| Crystal | Space group | Case | Method | Remark | Result |
|---|---|---|---|---|---|
| FeAlGe | #129 | +4.5% shear strain between [110] and [001] | DFT-r2SCAN | - | density of electronic states g(E) within roughly 0.2 eV on either side of the Fermi level 0.514 states/eV per atom; ΔE vs. the undeformed cell 6.484 meV atom⁻¹; shear stress component 3.286 GPa |
| LuSc3In4 | #139 | - | PBEsol+SOC | - | density of electronic states g(E) within roughly 0.2 eV on either side of the Fermi level 0.913 states/eV per atom |
| fluorine | #69 | - | r²SCAN+D3(BJ) | without LO-TO splitting | highest-frequency Γ mode without LO–TO splitting 1035 cm^-1 |
| MoIr2Al | P4/mmm | - | r²SCAN+rVV10 | doubtful: it includes the strain energy of another functional's geometry | E_form -0.69 eV per atom |